an O vacancy near the interface of HfO2 on GaN(0001), 4.7 Å into the amorphous HfO2 from interface 2, the N face, (000-1), of GaN against HfO2, at a site bonded to 3 Hf, Fermi level at the VBM of GaN, against O2 molecules | HISS (remark: one site in one model; not checked against measurements) | formation energy of the defect with charge q = +1: 3.08 eV | formation energy of the defect with charge q = 0: 6.77 eV
SiHCl2 adsorbed on Si-terminated IrSi(011) (axes b < a < c) precovered with 2.5 CH2CHCH2 per nm², lateral cell area: 1.57 nm² | optB88-vdW//rev-vdW-DF2 (remark: the same calculation in rev-vdW-DF2 missed its lab check on clean surfaces) | formation energy E_f with respect to gaseous HCl, SiH₄ and H₂: -2.83 eV
CH₂C(O)CHC(CH)O(ads) on RuAl(110) with Al/Ru termination | optB88-vdW//rev-vdW-DF2 (remark: the same calculation in rev-vdW-DF2 missed its lab check) | formation energy E_f with respect to gaseous CH₄, H₂O and H₂: 4.74 eV
Ni(CH2CHCH2)Cp adsorbed on Ni-terminated δ-Ni2Si(100) (axes b < a < c) precovered with 13.4 Si per nm², lateral cell area: 1.05 nm² | RPBE//rev-vdW-DF2 (remark: the same calculation in rev-vdW-DF2 missed its lab check on clean surfaces) | formation energy w.r.t. Ni(CH2CHCH2)(C5H5)(g): -0.98 eV
H interstitial near where Si₃N₄ meets the (11̄00) face of GaN, 4.6 Å into the amorphous Si3N4 from interface 2, bonded to 1 N at charge +1, bonded to 1 Si at charge -1, Fermi level at the VBM of GaN, against H2 molecules | DFT-r2SCAN (remark: one site in one model; not checked against measurements) | formation energy of the defect with charge q = +1: -2.67 eV | formation energy of the defect with charge q = 0: 2.64 eV | formation energy of the defect with charge q = -1: 3.74 eV
CH₃CHOH adsorbed on (110)-oriented Mo precovered with ethylbenzene at 1.7 × 10¹⁴ molecules/cm², 1.75 nm² cell, PhEt: ethylbenzene | rev-vdW-DF2 (remark: this method missed its lab check on clean surfaces; the search may have missed a lower arrangement of the layer) | formation energy E_f with respect to gaseous CH₄, H₂O and H₂: 1.22 eV
Cu(P(CH3)3)Cp adsorbed on Al-terminated θ-CuAl2(001) precovered with 6.0 C2H5 per nm², lateral cell area: 1.83 nm² | optB88-vdW//rev-vdW-DF2 (remark: the same calculation in rev-vdW-DF2 missed its lab check on clean surfaces; the search may have missed a lower arrangement of the layer) | formation energy (against Cu(P(CH3)3)Cp(g)): -0.79 eV
CH₃CH(CH₃)NCH(ads) on the mixed Ni–Si termination of NiSi(010) (unit cell edges b < a < c) | RPBE//rev-vdW-DF2 (remark: the same calculation in rev-vdW-DF2 missed its lab check) | formation energy E_f with respect to gaseous CH₄, NH₃ and H₂: 3.90 eV
SiH3SiHSiH3 adsorbed on Co/Si-terminated CoSi(100) precovered with 8.5 Cl per nm², 1.17 nm² cell | RPBE//rev-vdW-DF2 (remark: the same calculation in rev-vdW-DF2 missed its lab check on clean surfaces; the surface itself rearranges; the layer rearranges into a higher form than its reference, and a lower one may exist) | formation energy with SiH₄(g) and H₂(g) as reference states: 2.27 eV | ΔE_ads relative to the clean surface (positive = weaker adsorption): 4.43 eV
CH₃CHOH on Ir(111) in the presence of preadsorbed acac (3.1 ligands/nm²), 1.61 nm² cell, acac: acetylacetonate | rev-vdW-DF2 (remark: this method missed its lab check on clean surfaces; the layer rearranges into a higher form than its reference, and a lower one may exist; the layer has a lower arrangement that the search missed; the search may have missed a lower arrangement of the layer) | formation energy E_f with respect to gaseous CH₄, H₂O and H₂: 1.89 eV
CHCCHCHCHC adsorbed on N/Ti-terminated TiN(100) | rev-vdW-DF2 (remark: this method missed its lab check) | formation energy with CH₄(g) and H₂(g) as reference states: 9.22 eV
CHOH adsorbed on Ru(10-15) precovered with 1.2 chd per nm², 1.69 nm² cell, chd: 1,3-cyclohexadiene | RPBE//rev-vdW-DF2 (remark: the same calculation in rev-vdW-DF2 missed its lab check on clean surfaces) | formation energy E_f with respect to gaseous CH₄, H₂O and H₂: 1.51 eV
Ge vacancy near the SiO₂/Si₀.₇₅Ge₀.₂₅(110) interface (Si₀.₇₅Ge₀.₂₅ strained to Si), 2.9 Å into the Si₀.₇₅Ge₀.₂₅ from interface 1, site bonded to 1 Ge + 3 Si, EF at the Si₀.₇₅Ge₀.₂₅ VBM, vs. Ge | DFT-r2SCAN (remark: one site in one model; not converged with the cell's size; not checked against measurements) | formation energy of the defect with charge q = 0: 3.45 eV
O on N's site near the interface of Al2O3 on GaN(0001), 3.5 Å into the GaN from interface 2, the N face, (000-1), of GaN against Al2O3, at a site bonded to 4 Ga, Fermi level at the VBM of GaN, against O2 molecules and N2 molecules | DFT-HSE06 (remark: one site in one model; not checked against measurements) | formation energy of the defect with charge q = +1: -4.19 eV
atomic H adsorbed on Ru/Si-terminated CsCl-type RuSi(110) precovered with 10.3 H per nm², 0.97 nm² cell | optB88-vdW//rev-vdW-DF2 (remark: the same calculation in rev-vdW-DF2 missed its lab check on clean surfaces; an adsorbed state may be short-lived) | formation energy E_f with respect to gaseous H₂: 0.01 eV | ΔE_ads relative to the clean surface (positive = weaker adsorption): 0.20 eV
an O vacancy near the interface of SiO2 on Si(001) (model 3), 0.4 Å into the amorphous SiO2 from interface 1, at a site bonded to 2 Si, Fermi level at the VBM of Si, against O2 molecules | DFT-HSE06 (remark: one site in one model; not checked against measurements) | formation energy of the defect with charge q = +2: 7.14 eV | formation energy of the defect with charge q = +1: 7.41 eV | formation energy of the defect with charge q = 0: 4.86 eV